B4CuTa (space group P6/mmm) was studied in r2SCAN meta-GGA, where its net magnetic moment equals 0.00 μB/atom.
YMgHgIn (space group F-43m) was studied in DFT (PBEsol), where its formation energy equals -0.47 eV/atom.
Within r2SCAN+D4, 1T-GeTe2 is found to have a computed band gap of 0.00 eV. When GeTe2 (phase not stated) is measured, the optical gap is 0.81 eV (film, annealed at 160 °C, partly crystallised, Tauc plot).
Within a calculation of effective masses (r2SCAN on HSE06's structure, without spin-orbit coupling), In2GeSiO6 (space group P312) is found to have a hole mass in the lightest direction of 0.26 mₑ, a hole mass in the heaviest direction of 2.48 mₑ, a holes' distance to the next band at their edge of 0.98 eV, an electrons' least distance to the next band, among the states near their edge of 3.11 eV, a holes' least distance to the next band, among the states near their edge of 0.83 eV and a distance from the electrons' edge to the other spin's of 0.00 eV.